DFT results

r2SCAN, initial state alone gives hafnium silicide (Hf3Si) (P4_2/n, No. 86) (element: Hf) a mean initial-state Hf 4f7/2 core-level binding energy of 13.78 eV and a site-to-site spread (max − min) of Hf 4f7/2 binding energies in the initial-state approximation of 0.25 eV.